formula & system & theory & remark & ΔE$_a$,app (covered − clean), with gas-phase reference states [eV] \\
\hline
reaction of adsorbed RuCl2(CO)3 with adsorbed Al to give adsorbed RuCl(CO)3 and adsorbed AlCl on Ru(0001) pre-covered with 13.2 Al atoms per nm² & 1.59 nm² cell & r2SCAN+rVV10//rev-vdW-DF2 & the same calculation in rev-vdW-DF2 missed its lab check on clean surfaces' barriers; the surface itself rearranges; the search may have missed a lower arrangement of the layer; only an estimate, as no saddle converged; the clean surface's cell may differ in width & 0.99 \\
surface reaction SiH$_3$N(CH$_3$)$_2$* ⟶ SiH$_2$N(CH$_3$)$_2$* + H* over Si-terminated MnP-type RhSi (011) (b < a < c) bearing 12.6 Si per nm² of precoverage & supercell area of 1.58 nm² & RPBE//rev-vdW-DF2 & the search may have missed a lower arrangement of the layer; it binds differently on the clean surface & 1.35 \\
the reaction Mo((CH3)3CN)2(N(CH3)2)2* → Mo((CH3)3CN)2(N(CH3)2)* + N(CH3)2* on Mo(321) precovered with 3.0 N(CH3)2 per nm² & 1.67 nm² cell & RPBE//rev-vdW-DF2 & it binds differently on the clean surface & 6.79 \\
the reaction HI* → H* + I* on Al/Ir-terminated IrAl(110) precovered with 4.9 I per nm² & 1.02 nm² cell & RPBE//rev-vdW-DF2 & the clean surface's value is doubtful & 0.47 \\
the reaction Si2Cl6* → 2 SiCl3* on Ni/Si-terminated NiSi(111) precovered with 1.9 dmap per nm² & 1.54 nm² cell, dmap: 1-dimethylamino-2-propoxide & rev-vdW-DF2 & this method missed its lab check on clean surfaces' barriers; the layer has a lower arrangement that the search missed; only an estimate, as no saddle converged; the clean surface's cell may differ in width; the clean surface's value is doubtful & 0.61 \\
the reaction Al(CH3)3* → Al(CH3)2* + CH3* on Al-terminated θ-CuAl2(001) precovered with 6.8 I per nm² & 1.46 nm² cell & RPBE//rev-vdW-DF2 & the surface itself rearranges; the layer rearranges into a higher form than its reference, and a lower one may exist; only an estimate, as no saddle converged; it binds differently on the clean surface & 1.31 \\
the reaction CH3CH(CH3)OH* → CH3CH(CH3)O* + H* on Rh(111) precovered with 6.0 Cl per nm² & 1.01 nm² cell & RPBE//rev-vdW-DF2 & - & 0.46 \\
SiH$_3$Cl* → SiH$_3$* + Cl* on Co/Si-terminated CoSi(100) with 3.4 preadsorbed CO per nm² & supercell area of 1.17 nm² & rev-vdW-DF2 & this method missed its lab check on clean surfaces' barriers; the barrier may be too high, as the path starts above the reactants' lowest state; the clean surface's value is doubtful & -0.02 \\
the reaction Ir(C2H4)2(Cp)* → Ir(C2H4)(Cp)* + C2H4* on Ir(211) precovered with 7.7 O per nm² & 1.82 nm² cell & RPBE//rev-vdW-DF2 & the clean surface was searched harder than the layer; it binds differently on the clean surface; the clean surface's value is doubtful & 2.61 \\
SiH$_4$* + I* → SiH$_3$* + HI* at the Si-terminated (10-12) facet of TaSi$_2$ with 6.5 I per nm² already preadsorbed & supercell area of 1.53 nm² & r2SCAN+rVV10//rev-vdW-DF2 & the same calculation in rev-vdW-DF2 missed its lab check on clean surfaces' barriers; the barrier may be far too high, as the path may not begin at the reactant's lowest pose; the surface itself rearranges; the search may have missed a lower arrangement of the layer; it binds differently on the clean surface & 1.80 \\
reaction MoH2Cp2* → MoHCp2* + H* on Si-terminated tetragonal MoSi2(112) precovered with 4.8 I per nm² & supercell area of 1.65 nm² & optB88-vdW//rev-vdW-DF2 & the same calculation in rev-vdW-DF2 missed its lab check on clean surfaces' barriers; the surface itself rearranges; the layer rearranges into a higher form than its reference, and a lower one may exist; the clean surface was searched harder than the layer & 0.71 \\
reaction Ti(C6H6)2* → Ti(cyclo[CCHCHCHCHCH])(C6H6)* + H* on Si-terminated C54-TiSi2(111) precovered with 3.9 N(CH3)2 per nm² & supercell area of 1.82 nm² & optB88-vdW//rev-vdW-DF2 & the same calculation in rev-vdW-DF2 missed its lab check on clean surfaces' barriers; the surface itself rearranges; the layer rearranges into a higher form than its reference, and a lower one may exist; the search may have missed a lower arrangement of the layer; it binds differently on the clean surface & 1.49 \\
the reaction Co(tmeda)Cl2* → Co(CH3N(CH3)CH2CHN(CH3)CH3)Cl2* + H* on Si-terminated CoSi2(111) precovered with 5.4 CH3 per nm² & 1.49 nm² cell, tmeda: tetramethylethylenediamine & rev-vdW-DF2 & this method missed its lab check on clean surfaces' barriers; the surface itself rearranges; the clean surface was searched harder than the layer; only an estimate, as no saddle converged; the clean surface's value is doubtful & 0.51 \\
cleavage of NbF$_5$* into NbF$_4$* + F* on a NbSi$_2$(10-12) slab terminated by Si and pre-covered by 6.5 CH$_3$ per nm² & supercell area of 1.53 nm² & r2SCAN+rVV10//rev-vdW-DF2 & the same calculation in rev-vdW-DF2 missed its lab check on clean surfaces' barriers; the surface itself rearranges; the layer rearranges into a higher form than its reference, and a lower one may exist; may include a further rebuilding of the surface; only an estimate, as no saddle converged; it binds differently on the clean surface & 1.38 \\
decomposition of Si$_3$H$_8$* to SiH$_3$SiH$_2$SiH$_2$* + H* on Ru/Si-terminated RuSi(110) in the CsCl structure type, preloaded with 12.3 O/nm² & supercell area of 0.97 nm² & RPBE//rev-vdW-DF2 & the layer has a lower arrangement that the search missed; the surface itself rearranges; counts from the reactant's rearranged layer; the search may have missed a lower arrangement of the layer; may include a further rebuilding of the surface; the clean surface was searched harder than the layer; it binds differently on the clean surface & 3.03 \\
surface reaction RuH$_2$(PF$_3$)$_4$(ad) → RuH$_2$(PF$_3$)$_3$(ad) + PF$_3$(ad) on Al-terminated RuAl(100) after deposition of 14.9 Al atoms/nm² & supercell area of 1.61 nm² & rev-vdW-DF2 & this method missed its lab check on clean surfaces' barriers; the layer is metastable; the clean surface's value is doubtful & 0.76 \\
reaction SiHCl$_3$* → SiHCl$_2$* + Cl* on Si-terminated IrSi(011) (axes b < a < c) precovered with 7.6 Si per nm² & supercell area of 1.57 nm² & r2SCAN+rVV10//rev-vdW-DF2 & the same calculation in rev-vdW-DF2 missed its lab check on clean surfaces' barriers; the clean surface's value is doubtful; the saddle is mainly another motion than the bond's breaking & 0.37 \\
the reaction AlH3(N(CH3)3)* → AlH2(N(CH3)3)* + H* on Al-terminated Al3Ta(110) precovered with 17.2 Al per nm² & 1.4 nm² cell & optB88-vdW//rev-vdW-DF2 & the same calculation in rev-vdW-DF2 missed its lab check on clean surfaces' barriers; the clean surface's value is doubtful & 0.97 \\
elementary step NiCl$_2$* → NiCl* + Cl* on the Si termination of NiSi$_2$(111) at 6.1 nm⁻² I precoverage & supercell area of 1.15 nm² & RPBE//rev-vdW-DF2 & further bonds break past the saddle & 0.86 \\
reaction Ni(CH2CHCH2)2* → Ni(CH2CHCH2)(CH2CCH2)* + H* on Ni-terminated δ-Ni2Si(100) (axes b < a < c) precovered with 7.6 H per nm² & supercell area of 1.05 nm² & rev-vdW-DF2 & this method missed its lab check on clean surfaces' barriers; the layer rearranges into a higher form than its reference, and a lower one may exist; the barrier may be too low, as DFT didn't follow the whole path; it binds differently on the clean surface & 0.69 \\
the reaction AlI3* → AlI2* + I* on Al-terminated γ-TiAl(110) precovered with 8.8 CH3 per nm² & 1.37 nm² cell & r2SCAN+rVV10//rev-vdW-DF2 & the same calculation in rev-vdW-DF2 missed its lab check on clean surfaces' barriers; the layer has a lower arrangement that the search missed; the barrier may be too high, as the path starts above the reactants' lowest state; the saddle has no imaginary mode on a rigid slab; the surface itself rearranges; the search may have missed a lower arrangement of the layer; may include a further rebuilding of the surface; the layer is metastable; the slab's lower magnetic state isn't used; the clean surface's value is doubtful & 1.87 \\
the reaction Sc(MeCp)3* → Sc(MeCp)2* + (MeCp)* on Al/Sc-terminated Al3Sc(111) precovered with 3.4 C2H5 per nm² & 2.03 nm² cell & rev-vdW-DF2 & this method missed its lab check on clean surfaces' barriers; the barrier may be too high, as the path starts above the reactants' lowest state; only an estimate, as no saddle converged; the clean surface's value is doubtful & 1.43 \\